LAK run on ScTaGa (P4/nmm), Sn substituting for Ga, 1 in 8 finished: density of states within about 0.4 eV of the Fermi level = 0.537 states/eV per atom
r²SCAN+SOC run on BaPd₂PSb (No. 69), substitutional selenium impurity at the phosphorus site, 1-in-6 replacement finished: density of states within about 0.4 eV of the Fermi level = 0.393 states/eV per atom
DFT (PBEsol) run on Y₄Ni₃RuGa (No. 8) finished: density of states within about 0.4 eV of the Fermi level = 0.739 states/eV per atom, energy of mixing from Y4Ni4Ga and Y4Ru4Ga in the C2/m structure = -20.02 meV/atom
r²SCAN+SOC run on SrRh₂SiGe (No. 107), neutral vacant rhodium site, 25-atom host supercell finished: density of states within about 0.4 eV of the Fermi level = 0.334 states/eV per atom
SOGGA11 run on YCu₆Ge₂ (No. 123), substitutional lead impurity at the germanium site, 1-in-8 replacement finished: density of states within about 0.4 eV of the Fermi level = 0.334 states/eV per atom
r²SCAN+rVV10 run on IrNi3CuAl5 (P4mm) finished: density of states within about 0.4 eV of the Fermi level = 0.317 states/eV per atom
SCAN+rVV10 run on Ti₄TaN₄ (No. 87), substitutional tungsten impurity at the titanium site, 1-in-16 replacement finished: density of states within about 0.4 eV of the Fermi level = 0.372 states/eV per atom
vdW-DF3-opt2 run on Sc₂CoAl₃ (No. 194) finished: density of states within about 0.4 eV of the Fermi level = 0.757 states/eV per atom
r2SCAN meta-GGA run on Ca₂Zn₄GeSi₃ (No. 21), substitutional indium impurity at the silicon site (5-fold site), 1-in-9 replacement finished: density of states within about 0.4 eV of the Fermi level = 0.196 states/eV per atom
r²SCAN+SOC run on V2Ir3Al (P4/mmm), In substituting for Al, 1 in 4 finished: density of states within about 0.4 eV of the Fermi level = 0.795 states/eV per atom
optB88-vdW run on Ba₃Ta₄O₁₂ (No. 229), substitutional bismuth impurity at the tantalum site, 1-in-8 replacement finished: density of states within about 0.4 eV of the Fermi level = 0.095 states/eV per atom
DFT (PBEsol) run on Ti3Ir2Si3 (Cmcm), Ag substituting for Ir, 1 in 12 finished: density of states within about 0.4 eV of the Fermi level = 0.649 states/eV per atom
r2SCAN meta-GGA run on Nb₅Si₂P (No. 69), substitutional germanium impurity at the silicon site, 1-in-8 replacement finished: density of states within about 0.4 eV of the Fermi level = 0.489 states/eV per atom
rev-vdW-DF2 run on orthorhombic PtSi (Pnma), Rh substituting for Pt, 6.25% Rh finished: density of states within about 0.4 eV of the Fermi level = 0.254 states/eV per atom
optB88-vdW run on Ni₅Si₃ (No. 193), substitutional iron impurity at the nickel site (8-fold site), 1-in-20 replacement finished: density of states within about 0.4 eV of the Fermi level = 0.386 states/eV per atom
r2SCAN meta-GGA run on Sc₃ZrPd₁₂ (No. 123), neutral vacant scandium site (site 2 of 2), 32-atom host supercell finished: density of states within about 0.4 eV of the Fermi level = 0.663 states/eV per atom